First-principles data

intermetallic Sc2MgPd4Ga (space group P4/mmm, #123) was studied in r2SCAN meta-GGA, where its main component Vzz of the EFG tensor at Mg equals 0.05 ×10²¹ V/m², its EFG asymmetry parameter η at the Mg site equals 0.00, its Mg NQCC (absolute value) equals 0.243 MHz, its highest NQR transition frequency for Mg equals 0.073 MHz, its main component Vzz of the EFG tensor at Pd equals 2.31 ×10²¹ V/m² and its EFG asymmetry parameter η at the Pd site equals 0.70.
Within r2SCAN meta-GGA, intermetallic NiPd2Pt (space group P4/mmm, #123) is found to have an average volume per atom of 14.0 Å3/atom.
the strontium platinum germanide Sr3Pt4Ge2 (space group C2/m, #12) was studied in r2SCAN meta-GGA, where its imaginary part of the interband dielectric function at 0.5 eV equals 66, its imaginary part of the interband dielectric function at 0.75 eV equals 33, its imaginary part of the interband dielectric function at 1 eV equals 21, its imaginary part of the interband dielectric function at 1.25 eV equals 16, its imaginary part of the interband dielectric function at 1.5 eV equals 11 and its imaginary part of the interband dielectric function at 2 eV equals 12.
Within r2SCAN meta-GGA, the barium scandium tantalum oxide Ba3Sc2TaO9 (space group P-3m1, #164) is found to have an average volume per atom of 14.2 Å3/atom.